Simulation summary

[r2SCAN+rVV10] clean TiN(100) slab, etch step *NH + HF(g) → F (on 1 Ti) + *NH-H (HF splitting its H-F bond; once the site has reacted with 1 HF), 1.16 nm² cell: Bader charge on the reacting Ti atom in the transition state = 1.90 e, Bader charge on the reacting N atom in the transition state = -1.70 e, Bader charge on the reacting F atom in the transition state = -0.75 e, Bader charge on the reacting H atom in the transition state = 0.60 e